Calculated properties

rhombohedral Na4Cr3VSe8 (sodium chromium vanadium selenide) in R-3m, no. 166 | DFT (r2SCAN) | in-plane electron effective mass m*ab: 0.80 mₑ | me* along c: 27 mₑ
trigonal CaHgS2O8 in P-3m1, no. 164 | DFT (r2SCAN) | in-plane electron effective mass m*ab: 0.75 mₑ | me* along c: 1.1 mₑ
tetragonal LaFeO3 (lanthanum iron oxide) in P4mm, no. 99 | r2SCAN+U | in-plane electron effective mass m*ab: 5.8 mₑ | me* along c: 5.9 mₑ
orthorhombic EuInCl3 (europium indium chloride) in Cmcm, no. 63 | r2SCAN+rVV10 | conduction-band effective mass along b: 0.43 mₑ | electron effective mass along [100]: 0.48 mₑ | me* along c: 0.61 mₑ